Calculated properties

L21 Co$_2$MnSi (331) | r²SCAN | electron work function 4.34 eV
Ti$_3$SnN in Cmcm | r²SCAN | formation energy from the elements -1.08 eV/atom